First-principles data

- silicon carbide [P63mc, #186], Mo on Si's site at the Si core of the basal 90° Shockley partial, 4H polytype, Burgers vector 1/3⟨1-100⟩, line along ⟨11-20⟩, glide plane (0001), core structure: glide set, with the single-period reconstruction, one defect per 12.3 Å of line: r²SCAN (remark: this method missed its lab check in Si) defect–dislocation binding energy for q = 0, positive for attraction 1.13 eV, defect–dislocation binding energy for q = +1, positive for attraction 1.29 eV